Simulation summary

## CNTiZr [R3m], B_N center (next to 6 Ti), B doping level: 25%
rev-vdW-DF2 results
density of states within about 0.4 eV of the Fermi level: 0.287 states/eV per atom

## CdSnAs2 [R-3m], Ga substituting for Sn, 1 in 7
optB88-vdW results
density of states within about 0.4 eV of the Fermi level: 0.518 states/eV per atom

## Al₂Si₂Sr [P3̄m1], Ge_Al center, substituted fraction x = 1/12
DFT (PBEsol) results
density of states within about 0.4 eV of the Fermi level: 0.179 states/eV per atom

## TaNbS4 [P63/mmc], As substituting for S (next to 3 Ta), 12.5% As
optB88-vdW results
density of states within about 0.4 eV of the Fermi level: 0.566 states/eV per atom

## Ga₂LiPt [Fm3̄m], Mg_Ga center, substituted fraction x = 1/16
DFT (PBE) results
density of states within about 0.4 eV of the Fermi level: 0.233 states/eV per atom

## CaSi₂ [C2/m]
DFT (PBEsol) results
density of states within about 0.4 eV of the Fermi level: 0.294 states/eV per atom

## FeRu [P4/mmm]
DFT (PBE) results
density of states within about 0.4 eV of the Fermi level: 1.470 states/eV per atom
shear modulus (Hill average): 167.6 GPa
Young's modulus (Hill average): 422.0 GPa
Poisson's ratio (Hill average): 0.259
longitudinal speed of sound in a polycrystal: 6.965 km/s
transverse speed of sound in a polycrystal: 3.972 km/s

## MnP-type PtSi
DFT (r2SCAN) results
density of states within about 0.4 eV of the Fermi level: 0.234 states/eV per atom

## delta-WN [P-6m2]
DFT (r2SCAN) results
density of states within about 0.4 eV of the Fermi level: 0.504 states/eV per atom

## TiMoSe2Te2 [P3m1], neutral Ti vacancy, 24-atom cell
DFT (LDA) results
density of states within about 0.4 eV of the Fermi level: 0.333 states/eV per atom

## TiSi2-type Ge₂Ti, Hf_Ti center, Hf doping level: 25%
DFT (r2SCAN) results
density of states within about 0.4 eV of the Fermi level: 0.342 states/eV per atom

## 1T-Se₂Ti [P3̄m1], neutral V_Se center, 27 atoms per supercell
PBE+D3(BJ) results
density of states within about 0.4 eV of the Fermi level: 0.412 states/eV per atom

## Al₅In [C2/m], neutral V_Al center (site 1 of 3), 36 atoms per supercell
DFT (PBEsol) results
density of states within about 0.4 eV of the Fermi level: 0.428 states/eV per atom

## Co₅Fe₆Ni [Pmmm], neutral V_Co center (site 3 of 3), 24 atoms per supercell
DFT (PBE) results
density of states within about 0.4 eV of the Fermi level: 0.810 states/eV per atom
spin polarisation near the Fermi level: -61.86 %
net spin moment of the cell: 50.68 μB
largest spin moment on one atom: 2.842 μB

## AsBi₃Ga₄ [Amm2]
PBE+D4 results
density of states within about 0.4 eV of the Fermi level: 0.159 states/eV per atom

## C₃HfNbTa [P3m1], neutral V_Hf center, 24 atoms per supercell
r2SCAN+rVV10 results
density of states within about 0.4 eV of the Fermi level: 0.258 states/eV per atom

## MnNiSeTe [P3m1]
DFT (PBE) results
remark: doubtful
density of states within about 0.4 eV of the Fermi level: 0.543 states/eV per atom
spin polarisation near the Fermi level: 19.59 %
largest spin moment on one atom: 3.688 μB

## Co2GaAl2 [P3m1], Zn substituting for Al (6-fold site), 1 in 12
DFT (PBEsol) results
density of states within about 0.4 eV of the Fermi level: 0.741 states/eV per atom

## Ge₂PdPt₃Si₂ [Pm]
DFT (PBE) results
density of states within about 0.4 eV of the Fermi level: 0.273 states/eV per atom
energy of mixing from Pd2GeSi and Pt2GeSi in the Pmn21 structure: -12.74 meV/atom

## NiPdSi [P31m]
DFT (PBEsol) results
density of states within about 0.4 eV of the Fermi level: 0.230 states/eV per atom

## epsilon-H₂Hf
DFT (LDA) results
density of states within about 0.4 eV of the Fermi level: 0.209 states/eV per atom

## N₅Nb₅TaZr₂ [Pmm2], Sn_Nb center (site 4 of 5), substituted fraction x = 1/10
DFT (PBEsol) results
density of states within about 0.4 eV of the Fermi level: 0.567 states/eV per atom

## C₃Mo₂SiZr₂ [P6₃mc]
DFT (PBE) results
density of states within about 0.4 eV of the Fermi level: 0.374 states/eV per atom

## AlCu [R-3m]
MS2 results
density of states within about 0.4 eV of the Fermi level: 0.308 states/eV per atom